Computed values

With r²SCAN with half a core hole, we obtain for the O atom (of those within 4 Å) whose 1s level changes most at an O vacancy (charge +2) in a-InGaZnO (In:Ga:Zn = 2:1:3) (remark: such values missed their lab check; a learned potential made the glass; some sites include a lasting rearrangement of the glass) a site-averaged oxygen K-edge X-ray absorption onset for the 7 atoms bound to 1 indium and 3 zinc (taken at 0.25 Mb after 1 eV broadening and calibration to the experimental peak of ZnO) of 531.38 eV, a center of gravity of the O K-edge absorption from 528 to 548 eV (mean of 30 sites, 1 eV broadening, energy scale calibrated to the measured ZnO peak) of 538.61 eV, an O K-edge absorption centroid (528–548 eV, 1 eV broadening, calibrated to the measured ZnO peak, minimum over 30 sites) of 537.89 eV, a center of gravity of the O K-edge absorption spectrum between 528 and 548 eV (broadened by 1 eV, calibrated against the measured peak of ZnO, highest of 30 sites) of 539.19 eV, a 1-sigma spread of the intensity-weighted mean energy of the O K-edge absorption over 30 sites of 0.30 eV and an O K-edge XAS centroid (528–548 eV, 1 eV broadening, calibrated to the measured ZnO peak), averaged over the 3 sites bonded to 3 In and 1 Zn of 538.32 eV.

Calculations on an O atom (neighbours Ga at 1.76 Å (which has 4 O), Ga at 1.77 Å (4 O); 3.58 Å from the defect) at an O vacancy (charge +2; the missing O was bonded to 3 Ga and 1 Zn; nearest metals Ga at 2.4 Å, Ga at 2.4 Å, Ga at 2.5 Å, Zn at 2.7 Å and Zn at 3.0 Å) in amorphous gallium-zinc oxide (2:1 Ga:Zn) (broadening = 1 eV, energy calibrated to expt. ZnO peak) with LAK with a full core hole on r²SCAN geometries (remark: such values missed their lab check; a learned potential made the glass; includes a lasting rearrangement of the glass) yield a rising-edge energy at 0.25 Mb in the O K-edge absorption spectrum of 531.45 eV, an absorption-weighted mean photon energy ⟨E⟩ at the O K edge from 528 to 548 eV of 538.51 eV, an E_peak (O K-edge XAS, peak 1 of 4) of 534.2 eV, an O K-edge NEXAFS peak energy (2nd peak out of 4) of 536.8 eV, an energy position of peak 3 of 4 in the O K-edge absorption spectrum of 538.2 eV and an O K-edge XANES peak energy (peak 4 of 4) of 546.0 eV.

With r²SCAN with a full core hole, we obtain for an O atom (neighbours Ga at 1.85 Å (which has 5 O), In at 2.08 Å (5 O), In at 2.11 Å (5 O)) in a-InGaZnO (In:Ga:Zn = 10:1:1) (non-defective cell, melt-quench realization 7, spectrum broadened by 1 eV, photon energies calibrated using the experimental ZnO peak) (remark: such values missed their lab check; a learned potential made the glass) a rising-edge energy at 0.25 Mb in the O K-edge absorption spectrum of 531.89 eV, an absorption-weighted mean photon energy ⟨E⟩ at the O K edge from 528 to 548 eV of 538.54 eV, an E_peak (O K-edge XAS, peak 1 of 2) of 534.2 eV and an O K-edge NEXAFS peak energy (2nd peak out of 2) of 536.7 eV.

Calculations on an O atom (of a hydroxyl; neighbours Zn at 2.04 Å (which has 4 O), Zn at 2.22 Å (5 O), In at 2.52 Å (6 O); H at 0.970 Å; 0.97 Å from the defect) at interstitial H (charge +1; as a hydroxyl; nearest metals Zn at 2.4 Å, Ga at 2.6 Å, Zn at 2.6 Å, Zn at 2.7 Å and In at 2.8 Å) in a-InGaZnO (In:Ga:Zn = 5:1:6) (broadening = 1 eV, energy calibrated to expt. ZnO peak) with r²SCAN with a full core hole (remark: such values missed their lab check; a learned potential made the glass) yield a rising-edge energy at 0.25 Mb in the O K-edge absorption spectrum of 533.24 eV, an absorption-weighted mean photon energy ⟨E⟩ at the O K edge from 528 to 548 eV of 538.64 eV, an E_peak (O K-edge XAS, peak 1 of 2) of 535.5 eV and an O K-edge NEXAFS peak energy (2nd peak out of 2) of 541.1 eV.

With r²SCAN with half a core hole, we obtain for an O atom (neighbours Zn at 1.98 Å (which has 4 O), Zn at 1.98 Å (4 O), Zn at 2.01 Å (4 O), Zn at 2.03 Å (4 O); 2.69 Å from the defect) at an O vacancy (charge +2; the missing O was bonded to 1 Ga and 2 Zn; nearest metals Zn at 1.9 Å, Ga at 2.4 Å, Zn at 2.4 Å, Ga at 2.7 Å and Zn at 2.8 Å) in amorphous gallium-zinc oxide (1:1 Ga:Zn) (broadening = 1 eV, energy calibrated to expt. ZnO peak) (remark: such values missed their lab check; a learned potential made the glass) a rising-edge energy at 0.25 Mb in the O K-edge absorption spectrum of 532.01 eV, an absorption-weighted mean photon energy ⟨E⟩ at the O K edge from 528 to 548 eV of 538.74 eV, an E_peak (O K-edge XAS, peak 1 of 3) of 535.1 eV, an O K-edge NEXAFS peak energy (2nd peak out of 3) of 538.8 eV and an energy position of peak 3 of 3 in the O K-edge absorption spectrum of 543.5 eV.

With r²SCAN with half a core hole, we obtain for an O atom (neighbours Ga at 1.89 Å (which has 5 O), In at 2.12 Å (5 O), In at 2.34 Å (6 O), In at 2.42 Å (4 O); 2.52 Å from the defect) at an O vacancy (charge 0; the missing O was bonded to 2 In, 1 Ga and 1 Zn; nearest metals In at 1.9 Å, Ga at 2.2 Å, Zn at 2.4 Å, In at 2.8 Å and Ga at 3.5 Å) in amorphous In-Ga-Zn oxide (In:Ga:Zn = 2:3:1) (1 eV broadening, energy scale calibrated to ZnO's measured peak) (remark: such values missed their lab check; a learned potential made the glass) a rising-edge energy at 0.25 Mb in the O K-edge absorption spectrum of 531.46 eV, an absorption-weighted mean photon energy ⟨E⟩ at the O K edge from 528 to 548 eV of 538.50 eV, an E_peak (O K-edge XAS, peak 1 of 4) of 533.0 eV, an O K-edge NEXAFS peak energy (2nd peak out of 4) of 538.1 eV, an energy position of peak 3 of 4 in the O K-edge absorption spectrum of 540.2 eV and an O K-edge XANES peak energy (peak 4 of 4) of 546.3 eV.

With r²SCAN with a full core hole, we obtain for an O atom (neighbours Ga at 1.91 Å (which has 4 O), Zn at 1.97 Å (3 O), Zn at 2.15 Å (4 O), In at 2.16 Å (5 O)) in a-InGaZnO (In:Ga:Zn = 1:3:2) (non-defective cell, melt-quench realization 8, spectrum broadened by 1 eV, photon energies calibrated using the experimental ZnO peak) (remark: such values missed their lab check; a learned potential made the glass) a rising-edge energy at 0.25 Mb in the O K-edge absorption spectrum of 532.36 eV, an absorption-weighted mean photon energy ⟨E⟩ at the O K edge from 528 to 548 eV of 538.54 eV and an E_peak of the O K-edge absorption (single peak) of 533.9 eV.

Calculations on an O atom (neighbours Ga at 1.95 Å (which has 4 O), Ga at 1.98 Å (5 O), Ga at 2.01 Å (5 O), Ga at 2.27 Å (5 O); 3.87 Å from the defect) at an O vacancy (charge +2; the missing O was bonded to 1 In and 2 Ga; nearest metals Ga at 2.4 Å, Ga at 2.6 Å, In at 2.6 Å, In at 3.0 Å and Ga at 3.1 Å) in amorphous indium-gallium oxide (1:5 In:Ga) (broadening = 1 eV, energy calibrated to expt. ZnO peak) with r²SCAN with a full core hole (remark: such values missed their lab check; a learned potential made the glass; includes a lasting rearrangement of the glass) yield a rising-edge energy at 0.25 Mb in the O K-edge absorption spectrum of 532.62 eV, an absorption-weighted mean photon energy ⟨E⟩ at the O K edge from 528 to 548 eV of 538.79 eV, an E_peak (O K-edge XAS, peak 1 of 3) of 534.9 eV, an O K-edge NEXAFS peak energy (2nd peak out of 3) of 541.4 eV and an energy position of peak 3 of 3 in the O K-edge absorption spectrum of 546.2 eV.